According to Boltzmann equation in r2SCAN, Mg2Ge3O8 (P4332) (temperature: 300) has an avg. lattice thermal conductivity (LTC) at 300 K with the r2SCAN meta-GGA of 12.23 W/mK, a 300 K lattice thermal conductivity (LTC) in the lowest-κ direction from r2SCAN Boltzmann transport calculations of 12.23 W/mK, a κL,max/κL,min at 300 K (r2SCAN, BTE) of 1.00, a mean relative spectral width of the phonon modes at 300 K from Boltzmann transport theory at the r²SCAN level of 1.34 % and a proportion of κL due to wave-like phonon tunnelling at 300 K (Boltzmann equation, r2SCAN) of 5.31 %.